half-Heusler TaFeSb (F-43m)
functional: DFT-r2SCAN
energy separation between the two highest valence bands: 0.00 eV